When LaCN2F (P21/m) is calculated with AM05, the cell volume per atom is 13.2 Å³/atom.
We ran PBEsol on the (100) face of Np2Rh2In (P4/mbm) (film 3.7 angstroms in thickness) and found that its surface energy per unit area is 1.60 J m-2.
We ran r2SCAN on neutral V_Te (next to 6 Ge) in Sn2Ge2STe3 (R3m) (32 atoms per supercell, pure elements as reference) and found that its defect formation enthalpy ΔHf is 2.17 eV.
We ran BEEF-vdW on S_N in MnN (I4/mmm) (1 out of 16) (remark: doubtful: it includes the strain energy of another functional's geometry) and found that its substitution energy is 1.28 eV.
When the (100) face of YPdAs (Pnma) (film 6.9 angstroms in thickness) is calculated with rev-vdW-DF2, the WF is 2.71 eV.
We ran PBEsol on Ti2RuB2 (P4/mbm) and found that its average DOS within approximately ±0.2 eV of the Fermi level is 0.207 states/eV per atom.
We ran r2SCAN on the (110) surface of VMnFeGa (F-43m) (6.0 Å film) (remark: doubtful) and found that its WF is 4.55 eV.
When Fe4Pt4Ni5 (P-1) is calculated with WC, the average DOS within approximately ±0.4 eV of the Fermi level is 0.857 states/eV per atom, the spin polarization ratio near the Fermi energy is -51.00 % and the maximum site-projected spin moment is 2.994 μ_B.
When Nb4Co5NiAl2 (Amm2) is calculated with MACE-MPA-0 (machine-learned potential), the cell volume per atom is 13.2 Å³/atom.
We ran rev-vdW-DF2 on the (110) face of YAg8 (I4/mmm) (film 18.6 angstroms in thickness) (remark: doubtful: it includes the strain energy of another functional's geometry) and found that its surface energy per unit area is 1.03 J m-2.
We ran HSE06 on Al6C3N2 (R-3m) and found that its calculated largest gap near EF is 0.480 eV and its calculated gap between the highest occupied and lowest unoccupied levels is 0.480 eV.
When BaMgAl2 (C2/m) is calculated with HSE06, the average DOS within approximately ±0.4 eV of the Fermi level is 0.515 states/eV per atom.